Computed values

When La₄Ni₃Rh in Pmm2, No. 25 is calculated with DFT (r2SCAN), the formation energy from the elements is -0.40 eV/atom. When TlIn₄S₅Br in P2₁/m, No. 11 is calculated with DFT (r2SCAN), the formation energy from the elements is -0.79 eV/atom. We ran DFT (r2SCAN) on SrMo₂H₈ in Cm, No. 8 and found that its formation energy from the elements is -0.13 eV/atom. We ran r2SCAN+rVV10 on NaLiTl2Cl8 in I-4 and found that its formation energy from the elements is -1.30 eV/atom. We ran r2SCAN+rVV10 on Tl2Sr3Br8 in C2/m and found that its formation energy from the elements is -1.90 eV/atom. We ran DFT (r2SCAN) on Ba3Cu2Au4 in C2/m and found that its formation energy from the elements is -0.59 eV/atom. When Fe13Pt3 in Amm2 is calculated with DFT (r2SCAN), the formation energy from the elements is -0.14 eV/atom. When Ca₅La in P6̄2m, No. 189 is calculated with DFT (r2SCAN), the formation energy from the elements is 0.03 eV/atom. When Y2ScPd in P4/mmm is calculated with DFT (r2SCAN), the formation energy from the elements is -0.39 eV/atom. When RbBa₂IrO₄ in I4/mmm, No. 139 is calculated with DFT (r2SCAN), the formation energy from the elements is -1.97 eV/atom. We ran DFT (r2SCAN) on Tl2Ag5F12 in P-1 and found that its formation energy from the elements is -1.53 eV/atom. We ran r2SCAN+rVV10 on La₂SnCl₂ in P3̄m1, No. 164 and found that its formation energy from the elements is -1.96 eV/atom. We ran DFT (r2SCAN) on Y₂Co₂SnGeC in Cm, No. 8 and found that its formation energy from the elements is -0.52 eV/atom. When Sc4RhAgAu2 in R-3m is calculated with DFT (r2SCAN), the formation energy from the elements is -0.75 eV/atom. We ran DFT (r2SCAN) on MgAl₇ in Fm3̄m, No. 225 and found that its formation energy from the elements is 0.01 eV/atom. We ran DFT (r2SCAN) on Zr₂NiRh₅ in Pbam, No. 55 and found that its formation energy from the elements is -0.69 eV/atom.